crystal, symmetry, case, theory, result
Pb5SnSe6, P-3m1, -, HSE06, calculated band gap 0.57 eV
MgCd2S3, P-3m1, +4.5% (0001) biaxial strain, AM05, static dielectric constant 37.9
Y2SeOF2, P4mm, -, r2SCAN, mean electronic relative permittivity 4.712; long-wavelength refractive index (mean over directions) 2.171
AlBiO4, Cmmm, -, PBEsol, volume 11.3 Å³/atom